{"compound": "InAl3P4", "space_group": "P-43m, no. 215", "system": "iron-on-indium substitution (FeIn), ordered alloy", "method": "r2SCAN with HSE06 band edges", "remark": "less sure for a partly filled d or f shell; the host's gap may be too narrow; this method missed its lab check", "acceptor ionization energy (0/−1) [eV]": 1.40, "transition level ε(0/−1) measured down from the CBM [eV]": 1.00}
{"compound": "CH2NCH2(a) → CH2NCH(a) + H(a) on the Pt(111) facet", "method": "r2SCAN+rVV10//rev-vdW-DF2", "remark": "the same calculation in rev-vdW-DF2 missed its lab check", "forward activation barrier from the adsorbed reactant [eV]": 0.77}
{"compound": "silicon-doped Zn2SnO4 (P4122) with Si substituting on 6.25% of Sn sites (7.7×10²⁰ cm⁻³)", "system": "periodically repeated neutral dopants, lattice constants fixed at the undoped r2SCAN values", "method": "r²SCAN", "remark": "not checked against measurements", "mean normal strain (εxx + εyy + εzz)/3 on freeing the cell [%]": -0.350, "(c − c₀)/c₀ expected on cell optimisation [%]": -0.377, "strain normal to the c axis if the cell were allowed to relax [%]": -0.336, "doping-induced linear strain coefficient β (ε = βN) [Å3]": -4.53, "calculated energy gap change attributable purely to doping-induced lattice strain [eV]": 0.044}
{"compound": "Si dangling bond with one back bond each to Ge, O and Si near the SiO2/Si0.5Ge0.5(001) interface (Si0.5Ge0.5 strained to Si)", "system": "0.7 Å into the Si0.5Ge0.5 from interface 2, total charge 0, reaction: Si-H → bare Si + H on a nearby anion", "method": "HSE06 + transition-state theory with a kT/h prefactor", "remark": "one path at one site in one model; this method missed its lab check", "log10 of the ZPE-corrected forward rate constant in s⁻¹ at 125 °C": -26.7, "log10 of the ZPE-corrected forward rate constant in s⁻¹ at 400 °C": -10.3, "base-10 logarithm of the reverse rate constant (s⁻¹) including zero-point energy at 125 °C": 6.7, "base-10 logarithm of the reverse rate constant (s⁻¹) including zero-point energy at 400 °C": 9.4}
{"compound": "CF2C(O)CC(CF3)O* on Al/Cu-terminated θ-CuAl2(101)", "method": "r2SCAN+rVV10//rev-vdW-DF2", "remark": "the same calculation in rev-vdW-DF2 missed its lab check", "E_f (vs. H2O(g), CH4(g), HF(g), H2(g)) [eV]": 9.07}
{"compound": "a-InGaZnO (In:Ga:Zn = 3:1:1)", "system": "In atom (bonded to 5 O at 2.09 to 2.29 Å), pristine structure from quench run 6", "method": "HSE06 on r2SCAN geometries", "remark": "such values missed their lab check, which had only other elements; a learned potential made the glass", "¹¹⁵In quadrupolar coupling constant C_Q [MHz]": 294}
{"compound": "aluminum nitride", "system": "oxygen–yttrium defect pair (ON–YAl), charge -1, atom: O with 3 Al at 1.76 to 1.93 Å and 1 Y at 2.18 Å, part of the defect", "method": "PBEsol ΔSCF on r2SCAN geometries", "remark": "such values missed their lab check", "O 1s XPS chemical shift vs. O on the N site (q = +1) [eV]": -2.92}
{"compound": "a-Ga-Zn-O (cation ratio Ga:Zn = 2:1)", "system": "Zn atom (neighbours O at 1.93, 1.94, 2.21 and 2.34 Å; H at 1.75 Å; nearest metal Ga at 2.85 Å; 1.75 Å from the defect) at an O vacancy holding two H (charge +1; as H2; the missing O was bonded to 2 Ga and 2 Zn; nearest metals Ga at 2.2 Å, Ga at 2.3 Å, Zn at 2.3 Å, Zn at 2.4 Å and Zn at 3.4 Å)", "method": "HSE06 on r2SCAN geometries", "remark": "not checked against measurements; a learned potential made the glass; the isotropic part lacks core polarization; this form is never the stable one in HSE06", "isotropic ⁶⁷Zn hyperfine coupling constant [MHz]": 178, "smallest-magnitude principal value of the ⁶⁷Zn hyperfine tensor [MHz]": 169, "⁶⁷Zn hyperfine tensor eigenvalue of second-largest magnitude [MHz]": 173, "principal ⁶⁷Zn hyperfine coupling constant of largest magnitude [MHz]": 192}
{"compound": "lone zinc atom on a free-standing one-layer 1T-PtS2 membrane with one missing S atom in the top face", "method": "RPBE on r2SCAN+rVV10 geometries", "remark": "not checked against measurements; assumes that the spin changes freely", "out-of-plane diffusion barrier across the sheet from the top side, from the landing site [eV]": 1.82, "Eb(bottom→top) through the sheet, referenced to the landing site [eV]": 1.73}
{"compound": "cyclo[C(C)CHCHCHCH](ads) on Rh(100)", "method": "rev-vdW-DF2", "Bader net charge Q_ads [e]": -0.52, "Δφ on adsorption at 1.16 nm² per adsorbate [eV]": -0.63, "highest harmonic vibrational frequency of the adsorbate [cm^-1]": 3070}
{"compound": "bare TiN(100)", "system": "one impact of a neutral 50 eV Ar atom, incident along the normal, aimed at a point 0.1 Å from the highest Ti atom, on a line that passes 0.10 Å from Ti 0.2 Å below the top and 0.10 Å from N 2.2 Å below the top, slab at 0 K, depths below the host's highest atom, negative above it", "method": "r2SCAN molecular dynamics", "remark": "one trajectory, not a mean", "change in potential energy ΔU at t = 30.2 fs [eV]": 16.65, "change in potential energy ΔU at t = 46.9 fs [eV]": 22.65, "change in potential energy ΔU at t = 61.9 fs [eV]": 30.84, "change in potential energy ΔU at t = 75.8 fs [eV]": 29.60, "change in potential energy ΔU at t = 90.8 fs [eV]": 30.15, "change in potential energy ΔU at t = 106.1 fs [eV]": 27.65}
{"compound": "alpha-quartz germanium oxide", "system": "hafnium–silicon defect pair (HfGe–SiGe), charge +1, spin 1/2, about C1 symmetry, nucleus: Ge with 4 O at 1.73 to 1.76 Å, 3.48 Å from the atom with the most spin", "method": "DD-PBE0 on HSE06 geometries", "remark": "HSE06, which gave the structure, may spread the hole too far; the isotropic part lacks core polarization", "isotropic ⁷³Ge hyperfine constant [MHz]": 2.51, "b(⁷³Ge) (hyperfine tensor with A∥ = a + 2b) [MHz]": -0.09}
{"compound": "hydroxylated (001) face of anatase-phase TiO2 bearing 4.7 terminal OH groups per square nanometer", "system": "C atom (in C4H9O; bonded to O and 3 C) of the adsorbed product of the step OH* + tBuOH → OtBu* + H2O, surface coverage 0.78 nm⁻²", "method": "r2SCAN ΔSCF on r2SCAN+rVV10 geometries", "remark": "the real surface's full reconstruction is left out; the product may have lower forms", "C 1s binding energy (referenced to the vacuum level of the adsorbate-free surface, calibrated to one measured line) [eV]": 291.80}
{"compound": "bare (110)-oriented tungsten surface", "system": "C atom (in C2H5N; bonded to 2 H and N, and to 2 W of the surface) of the adsorbed product of the step NMe2* → MeN=CH2* + H* (earlier: NMe2 is adsorbed alone), surface coverage 0.88 nm⁻²", "method": "r2SCAN ΔSCF on r2SCAN+rVV10 geometries", "remark": "its lab check passed, but had no case like this; the product may have lower forms", "C 1s BE (vs. EF, one-point calibration to experiment) [eV]": 285.10}
{"compound": "product complex of the gas-phase abstraction Cu(dmap)2 + OH → Cu(CH3N(CH2)CH2CH(CH3)O)(dmap) + H2O", "system": "singlet; dmap: 1-dimethylamino-2-propoxide", "method": "PW6B95-D3(BJ)//ωB97X-D3(BJ)", "remark": "not checked against measurements", "relative enthalpy at 298 K (vs. separated reactants) [kJ/mol]": -213.9}
{"compound": "bare β-Mo2N(001)", "system": "ordered monolayer of the thiol C12H26S (R-SH → RS* + ½ H2, R = dodecyl)", "method": "rev-vdW-DF2", "remark": "not checked against measurements; r2SCAN+rVV10's magnetism here may be an artefact; the uncoated surface has a lower, rebuilt form; a small difference, which magnifies errors", "ΔE_rxn per additional molecule for a coverage change from 3.69 to 5.54 nm⁻² (exothermic if negative) [eV]": -2.7}